Q: What does r2SCAN give for Ti2K2O3Se2 (C2/m)?
A: The depth of the self-trapped hole's level is 1.03 eV and the hole self-trapping energy is 0.32 eV.

Q: What does HSE06 give for Hg2CuPCl2 (I41/amd)?
A: The calculated least direct gap is 2.42 eV, the density is 5.35 g/cm³ and the energy above competing phases is 32 meV/atom.

Task: estimate the HSE06 result for Cs2SiTe3 (C2/m).
Answer: calculated band gap 1.82 eV

Q: What does r2SCAN give for Al2TaHf (I4/mmm)?
A: The density is 9.82 g/cm³, the cohesive energy is 5.71 eV/atom and the states at Fermi level is 0.447 per eV per atom.

Q: What does r2SCAN0 give for Pd8BrF15 (R3)?
A: The largest atomic moment is 1.51 μB, the magnetisation is 0.00 T and the lead of parallel spins over the best other order is -35 meV per magnetic atom.

Q: What does r2SCAN give for Zr6Y2P9 (P-31m)?
A: The shear modulus is 67 GPa and the Young's modulus is 166 GPa.

Q: What does r2SCAN give for AlRh2Si2 (P-3m1)?
A: The formation energy is -0.73 eV/atom.

Task: estimate the r2SCAN+U result for brannerite-type V2ZnO6.
Answer: net magnetic moment 0.00 μB/atom

Task: estimate the r2SCAN result for CaRuO4 (Pbcn).
Answer: volume 13.2 Å³/atom

Task: estimate the r2SCAN result for Y3N5 (P4/mmm).
Answer: shear modulus 32 GPa and Young's modulus 86 GPa

Q: What does r2SCAN give for TaRuO4 (C2/m) (no spin)?
A: The density is 8.58 g/cm³, the cohesive energy is 6.39 eV/atom and the states at Fermi level is 0.534 per eV per atom.

Task: estimate the r2SCAN result for Mo3Lu (P4/nmm).
Answer: formation energy 0.07 eV/atom

Q: What does r2SCAN give for the (11-22) surface plane of Pt2MgSi (P63/mmc)?
A: The work function is 4.37 eV.

Task: estimate the r2SCAN result for Ta2Mn2La3SrO12 (P1).
Answer: bulk modulus 153 GPa

Task: estimate the r2SCAN+rVV10 result for GeSi3C4 (P63mc).
Answer: shear modulus 191 GPa and Young's modulus 445 GPa

Q: What does r2SCAN give for HfNb4C3NH (Cm)?
A: The shear modulus is 168 GPa and the Young's modulus is 415 GPa.

Q: What does r2SCAN give for the (411) surface of Sr11P6O2 (Ibam)?
A: The ionization energy is 2.42 eV.

Task: estimate the r2SCANh result for La2Ga4O9 (Pbam).
Answer: calculated least direct gap 4.39 eV, calculated band gap with spin-orbit coupling 4.37 eV, density 5.92 g/cm³ and energy above competing phases 95 meV/atom

Q: What does r2SCAN+rVV10 give for MgCaTe2 (R-3m)?
A: The density is 4.59 g/cm³, the energy above competing phases is 37 meV/atom and the cohesive energy is 3.69 eV/atom.

Q: What does PBE0 give for Hf7YSr16O32 (Pm) (remark: the magnetic order is undecided)?
A: The net magnetic moment is 0.02 μB/atom.

Task: estimate the r2SCAN result for ScBiLaNaO6 (Pc).
Answer: density 6.36 g/cm³, energy above competing phases 18 meV/atom and cohesive energy 5.38 eV/atom

Task: estimate the a search for hops corrected in HSE06 (with a learned potential, which alone relaxed some or all structures) result for Pa4LuGd3O16 (P-4m2) (ion: H, by: interstitial, directions: 3).
Answer: migration barrier for interstitial H in all three directions, by HSE06 0.34 eV

Task: estimate the r2SCAN+rVV10 result for the (10-10) surface plane of Al2In3F9 (P63/m).
Answer: semilocal ionisation energy 6.37 eV and semilocal electron affinity 2.20 eV

Task: estimate the r2SCAN result for TiTa2C2 (R-3m).
Answer: bulk modulus 262 GPa